Calculated properties

| crystal | symmetry | system | functional | result |
|---|---|---|---|---|
| Pt13Rh3 | Amm2 | neutral V(Rh) (next to 11 Pt and 1 Rh), 32-site supercell, μ_Rh at the Rh-rich limit | DFT-r2SCAN | energy of formation 0.73 eV |
| (100)-oriented AgAuZr6 surface | I4/mmm | 4.5 Å thin film | DFT-r2SCAN | mean nearest-neighbor separation 2.863 angstrom; extent of the slab's atomic coordinates along the surface normal 2.853 angstrom; closest atom–atom distance 2.747 angstrom |